First-principles data

Compound & System & Theory & Remark & Energy of the segregated solute minus that of the solute on a substitutional site in bulk Si [eV] \\
\hline
As substituting for Si at the Σ7 (321)[-111] symmetric tilt grain boundary in diamond-cubic Si & substituting for Si 1.3 Å from the boundary plane, charge 0, one solute atom per 1.66 nm² & DFT-r2SCAN & not checked against measurements; a carrier is delocalized, so it depends on the cell's size & -0.46 \\